Computed values

compound & symmetry & case & functional & remark & highest phonon wavenumber at q = 0 (without LO–TO splitting) [cm^-1] \\
\hline
Al6PAs2Sb3 & P3m1 & +2.25% biaxial strain in the (0001) plane & PET-OMat-S (machine-learned potential) & without LO-TO splitting & 414 \\